Computed values

At the HSEsol level, Rh2Mo (No. 62) shows an electronic density of states near the Fermi level (within about 0.4 eV) of 0.469 states/eV per atom.